When Zr replacing Al (Zr$_{Al}$) in aluminium nitride (charge 0, spin 1/2, about Cs symmetry, nucleus: Al with 4 N at 1.87 to 1.92 Å, 2.95 Å from the atom with the most spin, mean of 2 alike) is calculated with hybrid DFT (HSE06), the quadrupole coupling eQVzz/h of ²⁷Al is -4.08 MHz, the field-gradient asymmetry η is 0.56, the net spin on the atom (in its Voronoi cell) is 0.019 electrons, the net p spin on the atom (in its PAW sphere) is 0.001 electrons and the net d spin on the atom (in its PAW sphere) is 0.003 electrons.